DD-PBE0 on HSE06 geometries run on wurtzite AlN (space group P63mc), Zr on Al's site next to a vacancy of Al, charge +1, spin 3/2, about Cs symmetry, nucleus: Al with 4 N at 1.87 to 1.88 Å, 1.87 Å from the atom with the most spin, mean of 2 alike (remark: the ground state is unsure; the isotropic part lacks core polarization) finished: isotropic ²⁷Al hyperfine coupling a = -9.56 MHz, axial ²⁷Al hyperfine coupling b (A∥ = a + 2b) = 0.40 MHz
DD-PBE0 on HSE06 geometries run on α-Al₂O₃, zinc–carbon complex (Zn_{Al}–C_{Al}), charge +3, spin 3/2, about C3 symmetry, nucleus: Al with 6 O at 1.81 to 2.03 Å, 1.93 Å from the atom with the most spin, mean of 3 alike (remark: a state with opposed spins is lower; the ground state is unsure; the isotropic part lacks core polarization) finished: isotropic ²⁷Al hyperfine coupling a = -7.88 MHz, axial ²⁷Al hyperfine coupling b (A∥ = a + 2b) = 0.44 MHz